{"formula": "InP", "sg": "F-43m", "case": "in tension along [110], other stresses relaxed", "xc": "r²SCAN", "transverse strain ε_⊥ orthogonal to [001] and the load under an applied tensile strain of 26.2% [%]": 0.8, "transverse strain ε_⊥ orthogonal to [001] and the load under an applied tensile strain of 27.5% [%]": 0.6}
{"formula": "GaAs", "sg": "F-43m", "case": "ordered alloy with Al on 1 of 4 Ga sites, neutral Ga3AlAs4 cell of symmetry P-43m, in tension along [111], other stresses relaxed", "xc": "r²SCAN", "lateral strain in the [1-10] direction at 1% elongation [%]": -0.2, "lateral strain in the [1-10] direction at 2.5% elongation [%]": -0.4, "lateral strain in the [1-10] direction at 5% elongation [%]": -0.8, "lateral strain in the [1-10] direction at 7.5% elongation [%]": -1.0, "lateral strain in the [1-10] direction at 10% elongation [%]": -1.2, "lateral strain in the [1-10] direction at 12.5% elongation [%]": -1.4}
{"formula": "Al1 Ru1", "sg": "#221", "case": "under uniaxial compression along [100], all other stress components relaxed", "xc": "r²SCAN", "remark": "past the first instability in r2SCAN", "transverse strain ε_⊥ orthogonal to [010] and the load under an applied compressive strain of 18% [%]": 7.4, "transverse strain ε_⊥ orthogonal to [010] and the load under an applied compressive strain of 19% [%]": 8.5}
{"formula": "Co1 Si2", "sg": "#225", "case": "fluorite lattice, [111] tensile loading under constant 8 GPa hydrostatic confinement, all other strains free to relax, stress and strain as increments from the hydrostatic preload", "xc": "r²SCAN", "remark": "the structure may change to another form before the highest stress; past the first instability in r2SCAN", "lateral strain in the [1-10] direction at 25% elongation [%]": -5.9, "lateral strain in the [1-10] direction at 27.5% elongation [%]": -6.4, "lateral strain in the [1-10] direction at 30% elongation [%]": -6.8, "lateral strain in the [1-10] direction at 32.5% elongation [%]": -7.4, "lateral strain in the [1-10] direction at 35% elongation [%]": -8.0}